Simulation summary

According to PBE0, SnGa2Te (I-42d, #122) (+3% [100] uniaxial strain) has a calculated smallest direct gap of 0.997 eV.
According to WC, Pd2TiZrSi2 (I-4, #82) (remark: doubtful: it includes the strain energy of another functional's geometry) has an energy relative to the P-4m2 order with 100% unlike pairs of 471.8 meV/atom.
According to HSE06, Y3Si2C2 (I4/mmm, #139) has a formation energy of -0.55 eV/atom.
According to PET-MAD-S 1.6 (machine-learned potential), Sc2AgCu2 (I4/mmm) has a lowest optical phonon at the zone centre (negative if imaginary) of 105.5 cm⁻¹.